According to HSE06, NiCu₃Ti₂ (Cmmm) (on the lattice of Ti2Cu3Al) has a magnetic moment of 0.51 μB per atom.